La₈Ge₃Se₄S (space group R3̄m) by r2SCAN+rVV10 -> number of 5d electrons per lanthanum atom in filled states 2.0, number of 4f electrons per lanthanum atom in filled states 0.2, E_F-referenced center of mass of the occupied La 4f partial DOS -2.02 eV, number of 4s electrons per germanium atom in filled states 1.3, E_F-referenced center of mass of the occupied Ge 4s partial DOS -7.59 eV, number of 4p electrons per germanium atom in filled states 3.0
ThBaCs₂S₄ (space group P2/m) by r2SCAN+rVV10 -> band center ε_5f − E_VBM of occupied Th states -0.79 eV, number of 3p electrons per sulfur atom in filled states 5.1, band center ε_3p − E_VBM of occupied S states -1.11 eV
La6Bi2Te3Se (space group C2/m) by r2SCAN+rVV10 -> volume 33.7 Å3/atom
Hf5Ti5Sn6 (space group Amm2) by r2SCAN meta-GGA -> number of 5d electrons per hafnium atom in filled states 3.1, E_F-referenced center of mass of the occupied Hf 5d partial DOS -1.97 eV, number of 3d electrons per titanium atom in filled states 3.0, E_F-referenced center of mass of the occupied Ti 3d partial DOS -1.39 eV, number of 5s electrons per tin atom in filled states 1.3, E_F-referenced center of mass of the occupied Sn 5s partial DOS -8.22 eV
InNa₃K₂O₄ (space group Pnnm) by r2SCAN meta-GGA -> b-axis hole effective mass 4.6 m0, c-axis hole effective mass 6.0 m0, effective hole mass parallel to a 16 m0
C₆H₅O₃N (space group P2₁) by r2SCAN+rVV10 -> main component V_zz of the EFG tensor at N 1.97 ×10²¹ V/m², nitrogen electric field gradient (EFG) asymmetry parameter 0.82, modulus of the nitrogen nuclear quadrupole coupling e²Qq/h 0.971 MHz, highest nuclear quadrupole resonance frequency of nitrogen 0.927 MHz
Co₃Ag₂F₈ (space group C2/m) by r2SCAN+U -> mean Bader charge on silver atoms 0.79 e, mean Bader charge on cobalt atoms 1.53 e, mean Bader charge on fluorine atoms -0.77 e
MoLu₆Sb₂ (space group P6̄2m) by r2SCAN+rVV10 -> bulk modulus 72 GPa
DyPtSn (space group P-62m) by r2SCAN meta-GGA -> volume 21.5 Å3/atom
BiSr₆O₈ (space group Fm3̄m) by r2SCAN meta-GGA -> strontium 4d density of states at the Fermi energy per eV per strontium atom 0.038, bismuth 6s density of states at the Fermi energy per eV per bismuth atom 0.70, bismuth 6p density of states at the Fermi energy per eV per bismuth atom 0.002, oxygen 2p density of states at the Fermi energy per eV per oxygen atom 0.23
GaNi₁₂As₃ (space group P4/mmm) by r2SCAN meta-GGA -> imaginary part of the dielectric constant due to interband transitions at 0.5 eV 37, imaginary part of the dielectric constant due to interband transitions at 0.75 eV 32, imaginary part of the dielectric constant due to interband transitions at 1 eV 39, imaginary part of the dielectric constant due to interband transitions at 1.25 eV 65, imaginary part of the dielectric constant due to interband transitions at 1.5 eV 62, imaginary part of the dielectric constant due to interband transitions at 2 eV 24
Al₄Au₃CuY₂ (space group P4̄m2) by r2SCAN meta-GGA -> real part of the dielectric function at 633 nm -6.8, imaginary part of the dielectric constant at a wavelength of 633 nm 8.9